a single Nb adatom on W(211)
functional: transition-state theory on r2SCAN+rVV10 with PBEsol's prefactor
remark: this method missed its lab check on barriers; the program warned about an electronic state; the slab's magnetism may be an artefact; the prefactor is assumed, and may be tenfold off
rate per path of exchange with a surface atom (25 °C): 8e-24 s⁻¹
rate per path of exchange with a surface atom (100 °C): 1.1e-16 s⁻¹
rate per path of exchange with a surface atom (250 °C): 1.5e-08 s⁻¹
rate per path of exchange with a surface atom (400 °C): 0.00049 s⁻¹

single Co adatom on the Mo(110) surface whose outermost layer is one-quarter Pt
functional: transition-state theory on r2SCAN+rVV10
remark: not checked against measurements; functionals disagree on its spin; the added element's arrangement is assumed; the prefactor is assumed, and may be tenfold off
rate per path of exchange with a surface atom (25 °C): 0.0023 s⁻¹
rate per path of exchange with a surface atom (100 °C): 2.9 s⁻¹
rate per path of exchange with a surface atom (250 °C): 9700 s⁻¹
rate per path of exchange with a surface atom (400 °C): 880000 s⁻¹

a single Ru adatom on Co(0001) with Ti in a quarter of its top layer
functional: transition-state theory on r2SCAN+rVV10 with RPBE's prefactor
remark: not checked against measurements; the added element's arrangement is assumed; the prefactor is assumed, and may be tenfold off
rate per path of exchange with a surface atom (25 °C): 1.1e-06 s⁻¹
rate per path of exchange with a surface atom (100 °C): 0.0054 s⁻¹
rate per path of exchange with a surface atom (250 °C): 88 s⁻¹
rate per path of exchange with a surface atom (400 °C): 19000 s⁻¹

individual Mg atom on the (100) surface of Fe
functional: transition-state theory on r2SCAN+rVV10 with RPBE's prefactor
remark: this method missed its lab check on barriers; the prefactor is assumed, and may be tenfold off
rate per path of exchange with a surface atom (25 °C): 0.00052 s⁻¹
rate per path of exchange with a surface atom (100 °C): 0.78 s⁻¹
rate per path of exchange with a surface atom (250 °C): 3300 s⁻¹
rate per path of exchange with a surface atom (400 °C): 340000 s⁻¹

adsorbed Cu monomer on Au(111) stretched biaxially by 1.5%
functional: transition-state theory on r2SCAN+rVV10
remark: not checked against measurements; the prefactor is assumed, and may be tenfold off
rate per path of exchange with a surface atom (25 °C): 3.9 s⁻¹
rate per path of exchange with a surface atom (100 °C): 940 s⁻¹
rate per path of exchange with a surface atom (250 °C): 490000 s⁻¹
rate per path of exchange with a surface atom (400 °C): 1.6e+07 s⁻¹

a single W adatom on Cu(100) with Ga in a quarter of its top layer
functional: transition-state theory on RPBE with r2SCAN+rVV10's prefactor
remark: not checked against measurements; the adatom is metastable, as it's lower once it enters or rearranges the surface; functionals disagree on its spin; the added element's arrangement is assumed; the prefactor is assumed, and may be tenfold off
rate per path of exchange with a surface atom (25 °C): 1.4e+08 s⁻¹
rate per path of exchange with a surface atom (100 °C): 9.6e+08 s⁻¹
rate per path of exchange with a surface atom (250 °C): 8.9e+09 s⁻¹
rate per path of exchange with a surface atom (400 °C): 3.1e+10 s⁻¹

individual Co atom on the (0001) surface of Ti
functional: transition-state theory on RPBE with PBEsol's prefactor
remark: the same calculation in r2SCAN+rVV10 missed its lab check on barriers; the adatom is metastable, as it's lower once it enters or rearranges the surface; functionals disagree on its spin; the prefactor is assumed, and may be tenfold off
rate per path of exchange with a surface atom (25 °C): 8.8e-11 s⁻¹
rate per path of exchange with a surface atom (100 °C): 3e-06 s⁻¹
rate per path of exchange with a surface atom (250 °C): 0.43 s⁻¹
rate per path of exchange with a surface atom (400 °C): 310 s⁻¹

one adsorbed Ni atom on a (111)-oriented Al substrate compressed by 3% along both in-plane directions
functional: transition-state theory on r2SCAN+rVV10
remark: not checked against measurements; the prefactor is assumed, and may be tenfold off
rate per path of exchange with a surface atom (25 °C): 25000 s⁻¹
rate per path of exchange with a surface atom (100 °C): 1.1e+06 s⁻¹
rate per path of exchange with a surface atom (250 °C): 7.6e+07 s⁻¹
rate per path of exchange with a surface atom (400 °C): 8.1e+08 s⁻¹